Simulation summary

formula & system & theory & remark & adsorption energy (negative if bound) [eV] \\
\hline
CO adsorbed on amorphous SiO2 with 4.1 Si-CH3 per nm² & coverage 0.69 per nm², intact & rev-vdW-DF2//r²SCAN+rVV10 & not checked against measurements; one small patch, and a learned potential made the glass & -0.20 \\